[HISS] V_O + Cl near the interface of a-HfO2 on a-InGa3Zn2O8, in the amorphous InGa3Zn2O8, 0.7 Å away from interface 1 (remark: one site in one model; shallow levels aren't counted): charge state stable throughout the band gap of amorphous InGa3Zn2O8 = 1 e